First-principles data

When B5N3P2 (space group Cm) is calculated with GFN1-xTB (tight binding) (remark: doubtful), the density of electronic states g(E) within roughly 0.4 eV on either side of the Fermi level is 0.126 states/eV per atom.
We ran r²SCAN+SOC on BaSrAu4Ag2Zn4 (space group C2/m) (at 3 GPa) and found that its density of electronic states g(E) within roughly 0.4 eV on either side of the Fermi level is 0.324 states/eV per atom.